Relaxed structures from a DFT study of EtOH adsorbed on AlN(0001), with three F for every four top Al atoms

They can include metastable forms and reference structures, such as a clean host or a free molecule. Learned potentials proposed many of the starting structures, and made any amorphous part.

A slab (Al48C2F9H15N48O), relaxed in r2SCAN+rVV10 with the first 57 atoms held:
123
Lattice="10.7517 0 0 -5.3759 9.3113 0 0 0 32" pbc="T T F"
H 1.787 0.009 5
H -0.885 1.552 5
H 1.787 3.095 5
H 7.163 3.113 5
H 4.49 4.655 5
H 1.787 6.216 5
H 7.163 6.198 5
H -0.885 7.759 5
H 1.787 9.302 5
N 7.169 0.002 6.022
N 4.48 1.552 6.022
N 9.854 1.552 6.023
N 1.793 3.105 6.023
N 7.169 3.102 6.022
N -0.896 4.656 6.022
N 4.478 4.656 6.023
N -3.583 6.209 6.022
N 1.793 6.206 6.023
N -0.898 7.759 6.023
N 4.48 7.759 6.022
N -3.583 9.309 6.023
Al 3.621 0.064 6.586
Al 0.896 1.552 6.617
Al 6.199 1.552 6.586
Al 3.621 3.04 6.586
Al -1.755 3.167 6.586
Al 0.823 4.655 6.586
Al 6.272 4.656 6.617
Al -1.755 6.144 6.586
Al 3.621 6.271 6.586
Al 0.896 7.759 6.617
Al 6.199 7.759 6.586
Al 3.621 9.248 6.586
N 3.584 0 8.481
N 8.96 0 8.481
N 0.896 1.552 8.481
N 6.272 1.552 8.481
N -1.792 3.104 8.481
N 3.584 3.104 8.481
N 0.896 4.656 8.481
N 6.272 4.656 8.481
N -1.792 6.207 8.481
N 3.584 6.207 8.481
N -4.48 7.759 8.481
N 0.896 7.759 8.481
Al 1.792 0 9.069
Al 7.168 0 9.069
Al -0.896 1.552 9.069
Al 4.48 1.552 9.069
Al 1.792 3.104 9.069
Al 7.168 3.104 9.069
Al -0.896 4.656 9.069
Al 4.48 4.656 9.069
Al -3.584 6.207 9.069
Al 1.792 6.207 9.069
Al -0.896 7.759 9.069
Al 4.48 7.759 9.069
N 4.492 1.548 10.922
N 1.768 3.099 10.911
N -0.929 4.655 10.93
N 4.495 4.659 10.935
N 1.8 0.019 10.965
N 9.853 1.548 10.959
N 7.149 3.1 10.96
N 1.815 6.209 10.954
N 7.157 6.225 10.969
N -0.867 7.741 10.951
N 4.496 7.763 10.977
N 1.782 9.303 10.98
Al 3.573 3.096 11.467
Al 0.868 4.655 11.482
Al -1.755 9.307 11.534
Al 6.255 1.548 11.612
Al 0.889 1.57 11.574
Al 8.938 3.101 11.565
Al 6.276 4.661 11.588
Al -1.8 6.211 11.576
Al 3.616 6.198 11.579
Al 0.914 7.738 11.618
Al -4.463 7.789 11.62
Al 3.578 9.306 11.593
N 3.517 3.094 13.282
N 0.823 4.648 13.314
N 8.918 3.098 13.439
N -1.694 9.304 13.38
N 6.218 1.549 13.522
N 0.892 1.623 13.486
N 6.271 4.67 13.477
N -1.805 6.213 13.454
N 3.655 6.155 13.487
N 0.958 7.665 13.548
N 3.579 9.306 13.476
N -4.42 7.868 13.551
Al 1.94 0.154 14.007
Al 9.838 1.562 14.038
Al 1.814 3.219 13.98
Al 4.479 4.505 14.034
Al -0.92 4.654 14.014
Al 1.854 6.039 13.977
Al 4.376 1.641 14.102
Al 7.135 3.106 14.096
Al -3.578 6.237 14.108
Al -0.879 7.744 14.075
Al 4.5 7.768 14.114
Al 1.785 9.297 14.128
F 2.377 4.551 15.239
F 2.828 1.344 15.277
F 4.885 3.226 15.318
F -0.938 1.68 15.729
F -0.619 4.636 15.661
F -1.055 7.928 15.721
F 7.104 0.098 15.789
F 7.089 6.109 15.768
F 4.384 7.65 15.768
O 7.613 3.09 15.872
H 8.474 2.625 16.023
H 6.307 4.199 17.002
C 7.009 3.394 17.187
H 6.486 2.491 17.501
H -2.154 4.709 17.767
C 8.101 3.811 18.13
H 8.839 3.017 18.26
H 7.659 4.021 19.105

A slab (Al48C2F9H15N48O), relaxed in r2SCAN+rVV10 with the first 57 atoms held:
123
Lattice="10.7517 0 0 -5.3759 9.3113 0 0 0 32" pbc="T T F"
H 1.787 0.009 5
H -0.885 1.552 5
H 1.787 3.095 5
H 7.163 3.113 5
H 4.49 4.655 5
H 1.787 6.216 5
H 7.163 6.198 5
H -0.885 7.759 5
H 1.787 9.302 5
N 7.169 0.002 6.022
N 4.48 1.552 6.022
N 9.854 1.552 6.023
N 1.793 3.105 6.023
N 7.169 3.102 6.022
N -0.896 4.656 6.022
N 4.478 4.656 6.023
N -3.583 6.209 6.022
N 1.793 6.206 6.023
N -0.898 7.759 6.023
N 4.48 7.759 6.022
N -3.583 9.309 6.023
Al 3.621 0.064 6.586
Al 0.896 1.552 6.617
Al 6.199 1.552 6.586
Al 3.621 3.04 6.586
Al -1.755 3.167 6.586
Al 0.823 4.655 6.586
Al 6.272 4.656 6.617
Al -1.755 6.144 6.586
Al 3.621 6.271 6.586
Al 0.896 7.759 6.617
Al 6.199 7.759 6.586
Al 3.621 9.248 6.586
N 3.584 0 8.481
N 8.96 0 8.481
N 0.896 1.552 8.481
N 6.272 1.552 8.481
N -1.792 3.104 8.481
N 3.584 3.104 8.481
N 0.896 4.656 8.481
N 6.272 4.656 8.481
N -1.792 6.207 8.481
N 3.584 6.207 8.481
N -4.48 7.759 8.481
N 0.896 7.759 8.481
Al 1.792 0 9.069
Al 7.168 0 9.069
Al -0.896 1.552 9.069
Al 4.48 1.552 9.069
Al 1.792 3.104 9.069
Al 7.168 3.104 9.069
Al -0.896 4.656 9.069
Al 4.48 4.656 9.069
Al -3.584 6.207 9.069
Al 1.792 6.207 9.069
Al -0.896 7.759 9.069
Al 4.48 7.759 9.069
N 1.785 0.007 10.939
N 4.472 1.557 10.933
N 1.785 3.104 10.941
N -0.9 4.647 10.947
N 4.482 4.659 10.947
N -0.868 7.73 10.924
N 7.158 0.005 10.963
N -0.893 1.548 10.95
N 7.157 3.102 10.986
N -3.588 6.226 10.956
N 1.804 6.211 10.953
N 4.489 7.761 10.971
Al -1.78 9.282 11.473
Al 6.234 1.536 11.571
Al 0.897 1.558 11.573
Al -1.775 3.097 11.56
Al 3.572 3.109 11.556
Al 0.896 4.659 11.564
Al 6.262 4.688 11.555
Al -1.789 6.201 11.57
Al 3.592 6.208 11.592
Al -4.472 7.784 11.614
Al 0.91 7.751 11.587
Al 3.582 9.31 11.586
N -1.739 9.232 13.29
N 3.559 3.101 13.425
N 0.888 4.665 13.427
N 6.277 4.688 13.439
N -1.787 6.195 13.437
N 8.942 0.006 13.455
N 0.9 1.566 13.452
N 6.175 1.569 13.515
N 8.943 3.085 13.464
N 3.609 6.193 13.481
N -4.436 7.837 13.536
N 0.932 7.751 13.475
Al 7.14 3.118 13.793
Al 1.921 0.099 14.009
Al 4.307 1.498 14.013
Al -0.878 7.733 14.028
Al 7.162 0.012 14.101
Al 9.861 1.529 14.099
Al 1.776 3.12 14.08
Al 4.488 4.625 14.088
Al -0.898 4.661 14.081
Al -3.556 6.237 14.113
Al 1.806 6.194 14.052
Al 4.486 7.779 14.112
F 2.943 1.115 15.27
F 7.082 0.211 15.748
F -0.794 1.507 15.747
F 1.728 3.4 15.742
F 4.634 4.274 15.71
F -0.906 4.645 15.736
F -0.965 7.96 15.673
O 1.7 5.933 15.841
F 7.147 6.154 15.76
F 4.355 7.719 15.763
H 1.567 4.97 16.052
H 2.121 7.697 16.826
C 1.765 6.714 17.11
H 0.735 6.774 17.458
H 3.7 5.959 17.65
C 2.692 6.012 18.059
H 2.34 5.005 18.291
H 2.724 6.579 18.991

A slab (Al48C2F9H15N48O), relaxed in r2SCAN+rVV10 with the first 57 atoms held:
123
Lattice="10.7517 0 0 -5.3759 9.3113 0 0 0 32" pbc="T T F"
H 1.787 0.009 5
H -0.885 1.552 5
H 1.787 3.095 5
H 7.163 3.113 5
H 4.49 4.655 5
H 1.787 6.216 5
H 7.163 6.198 5
H -0.885 7.759 5
H 1.787 9.302 5
N 7.169 0.002 6.022
N 4.48 1.552 6.022
N 9.854 1.552 6.023
N 1.793 3.105 6.023
N 7.169 3.102 6.022
N -0.896 4.656 6.022
N 4.478 4.656 6.023
N -3.583 6.209 6.022
N 1.793 6.206 6.023
N -0.898 7.759 6.023
N 4.48 7.759 6.022
N -3.583 9.309 6.023
Al 3.621 0.064 6.586
Al 0.896 1.552 6.617
Al 6.199 1.552 6.586
Al 3.621 3.04 6.586
Al -1.755 3.167 6.586
Al 0.823 4.655 6.586
Al 6.272 4.656 6.617
Al -1.755 6.144 6.586
Al 3.621 6.271 6.586
Al 0.896 7.759 6.617
Al 6.199 7.759 6.586
Al 3.621 9.248 6.586
N 3.584 0 8.481
N 8.96 0 8.481
N 0.896 1.552 8.481
N 6.272 1.552 8.481
N -1.792 3.104 8.481
N 3.584 3.104 8.481
N 0.896 4.656 8.481
N 6.272 4.656 8.481
N -1.792 6.207 8.481
N 3.584 6.207 8.481
N -4.48 7.759 8.481
N 0.896 7.759 8.481
Al 1.792 0 9.069
Al 7.168 0 9.069
Al -0.896 1.552 9.069
Al 4.48 1.552 9.069
Al 1.792 3.104 9.069
Al 7.168 3.104 9.069
Al -0.896 4.656 9.069
Al 4.48 4.656 9.069
Al -3.584 6.207 9.069
Al 1.792 6.207 9.069
Al -0.896 7.759 9.069
Al 4.48 7.759 9.069
N 1.785 0.007 10.938
N -0.893 1.548 10.949
N 4.472 1.557 10.933
N 1.785 3.104 10.941
N -0.9 4.647 10.946
N 4.482 4.659 10.947
N -0.868 7.73 10.924
N 7.157 0.005 10.963
N 7.157 3.102 10.987
N -3.588 6.225 10.957
N 1.803 6.21 10.952
N 4.489 7.762 10.969
Al -1.78 9.282 11.472
Al 8.958 -0.001 11.585
Al 6.234 1.535 11.571
Al 0.897 1.558 11.572
Al -1.774 3.097 11.557
Al 3.572 3.11 11.558
Al 0.896 4.659 11.565
Al 6.261 4.688 11.558
Al -1.789 6.201 11.57
Al 3.592 6.21 11.589
Al -4.471 7.784 11.613
Al 0.91 7.75 11.587
N -1.74 9.232 13.289
N 3.561 3.102 13.429
N 0.888 4.665 13.429
N 6.276 4.687 13.445
N -1.786 6.194 13.436
N 8.942 0.007 13.454
N 0.9 1.565 13.451
N 6.175 1.568 13.515
N 8.943 3.083 13.458
N 3.608 6.197 13.476
N -4.435 7.837 13.533
N 0.932 7.751 13.476
Al 7.142 3.116 13.79
Al 1.92 0.098 14.009
Al 4.307 1.497 14.011
Al -0.878 7.733 14.027
Al 7.163 0.011 14.102
Al 9.861 1.529 14.097
Al 1.775 3.119 14.082
Al 4.484 4.632 14.088
Al -0.9 4.658 14.079
Al -3.555 6.237 14.114
Al 1.808 6.195 14.053
Al 4.487 7.781 14.109
F 2.943 1.115 15.269
F 7.074 0.206 15.75
F -0.8 1.512 15.746
F 1.721 3.396 15.745
F 4.593 4.327 15.721
F -0.931 4.627 15.733
F -0.964 7.966 15.672
O 1.694 5.925 15.84
F 7.161 6.167 15.762
F 4.36 7.726 15.759
H 1.585 4.957 16.043
H 1.864 7.718 16.847
C 1.893 6.669 17.119
H 2.893 6.405 17.457
H -0.178 6.54 17.674
C 0.801 6.273 18.069
H 0.821 5.202 18.277
H 0.958 6.802 19.011
